DFT results

Formula	System	Theory	Remark	Result
initially clean buckled-dimer Si(100)-p(2×2) with 13.5 F atoms added per nm²	one impact of a neutral 50 eV Ar atom, θ = 0°, aim point 0.1 Å from the topmost Si atom, impact parameters 1.30 Å to F at 0.8 Å above the top and 1.50 Å to F at 0.6 Å above the top, T = 0 K, depth positive below the host's topmost atom and negative above	r2SCAN molecular dynamics	one trajectory, not a mean	rise in potential energy 0.8 fs into the simulation -0.03 eV; rise in potential energy 5 fs into the simulation 0.15 eV; rise in potential energy 9.2 fs into the simulation 1.88 eV; rise in potential energy 13.6 fs into the simulation 9.62 eV; rise in potential energy 19 fs into the simulation 25.52 eV; rise in potential energy 20.2 fs into the simulation 23.02 eV
fluorinated monoclinic HfO2(-111), with 18.3 F per nm², then modified (O replaced by 2 F: 2.3 per nm²)	recoil ejection of HfF from the surface, outward-normal kick to HfF (4× Hf-F, 1× Hf-O surface bonds, Hf at −2.01 Å relative to the highest atom), 1.31 nm² cell area, 0 K, one trajectory, 11.92 eV recoil	r2SCAN molecular dynamics	-	rise in potential energy 215.53 fs into the simulation 9.43 eV